Task: estimate the DFT (r2SCAN) result for H_i in a-InGaZnO4 (quench rate 270 K/ps) (charge +1, hydroxyl configuration, O coordinated to Ga at 1.85 Å and In at 2.21 Å, second-nearest O to H at 2.49 Å) (remark: a learned potential made the glass; this method's wavenumbers just missed their lab check).
Answer: harmonic O-H stretch wavenumber 3720 cm-1, O-H bond length 0.967 Å and Bader charge of H 0.60 e